Calculated properties

| formula | system | method | result |
|---|---|---|---|
| gaseous SiH3(OAc) | name: (acetato)silane | ωB97X-D3(BJ) | Hirshfeld charge of the silicon atom 0.40 e; Hirshfeld partial charge of each terminal H ligand at the Si center -0.07 e; Hirshfeld charge on the acetato ligand -0.19 e |
| gaseous SiF2 | name: silicon difluoride | ωB97X-D3(BJ) | Hirshfeld charge of the silicon atom 0.41 e; partial charge per F atom (Hirshfeld) -0.21 e |
| gaseous SiH(NMe2)3⁺ | doublet, cation of: tris(dimethylamino)silane (3DMAS) | ωB97X-D3(BJ) | Hirshfeld charge of the silicon atom 0.48 e; Hirshfeld net atomic charge of the lone H substituent at the central Si -0.06 e; least positive Hirshfeld partial charge on a dimethylamido (NMe2) ligand 0.04 e; maximum Hirshfeld charge among the dimethylamido ligands 0.28 e; Hirshfeld spin population ρ_spin(Si) 0.01; integrated spin density on the monoatomic H ligand of the central Si (Hirshfeld partitioning) 0.00 |
| gaseous SiEt2Cl2⁺ | doublet, cation of: dichlorodiethylsilane | ωB97X-D3(BJ) | Hirshfeld charge of the silicon atom 0.45 e; least positive Hirshfeld charge on one ethyl ligand 0.13 e; most positive Hirshfeld charge on one ethyl ligand 0.39 e; partial charge per Cl atom (Hirshfeld) 0.01 e; Hirshfeld spin population ρ_spin(Si) 0.16; lowest Hirshfeld spin population on one ethyl ligand 0.09 |
| gaseous SiMe(NH2)2⁻ | singlet, anion of: diamido(methyl)silicon | ωB97X-D3(BJ) | Hirshfeld charge of the silicon atom -0.14 e; charge on the methyl ligand from Hirshfeld population analysis -0.28 e; stockholder (Hirshfeld) charge on each amido group -0.29 e |
| gaseous SiH2(PH3)⁻ | doublet, anion of: dihydrido(phosphine)silicon | ωB97X-D3(BJ) | Hirshfeld charge of the silicon atom -0.41 e; Hirshfeld partial charge of each terminal H ligand at the Si center -0.16 e; Hirshfeld partial charge on the phosphine ligand -0.27 e; Hirshfeld spin population ρ_spin(Si) 0.58; Hirshfeld spin on each terminal H bound directly to the central Si 0.02; Hirshfeld spin population of the coordinated phosphine 0.38 |
| gaseous Si(allyl)F3 | name: (allyl)trifluorosilane | ωB97X-D3(BJ) | Hirshfeld charge of the silicon atom 0.59 e; Hirshfeld charge on the C3H5 (allyl) ligand -0.03 e; partial charge per F atom (Hirshfeld) -0.18 e |
| gaseous SiH3Br⁺ | doublet, cation of: bromosilane | ωB97X-D3(BJ) | Hirshfeld charge of the silicon atom 0.50 e; lowest H Hirshfeld atomic charge 0.00 e; most positive Hirshfeld charge on a single H atom 0.01 e; Hirshfeld charge of the bromine atom 0.49 e; Hirshfeld spin population ρ_spin(Si) 0.04; minimum H atomic spin population (Hirshfeld) 0.01 |
| gaseous SiMeBr2 | name: dibromo(methyl)silicon | ωB97X-D3(BJ) | Hirshfeld charge of the silicon atom 0.25 e; charge on the methyl ligand from Hirshfeld population analysis -0.04 e; partial charge per Br atom (Hirshfeld) -0.10 e; Hirshfeld spin population ρ_spin(Si) 0.67; Hirshfeld spin on the Me ligand 0.10; Hirshfeld spin density on each bromine atom 0.12 |